formula  case  theory  remark  net Bader charge on the lower NiSi₂ per unit interface area [e/nm²]  net Bader charge per unit area of the Ru [e/nm²]  net Bader charge per unit area of the upper NiSi₂ [e/nm²]
Si-terminated fluorite NiSi2(111) / 4 atomic planes of hcp Ru(0001) / Si-terminated fluorite NiSi2(111) junction  listed from the bottom up, matched at 7:13:7 surface cells, strained by up to 2.2%, each crystal's close-packed rows turned from the last one's by 5° then 5°, the two leads aligned  DFT (r2SCAN)  an idealized interface  2.5  -5.1  2.5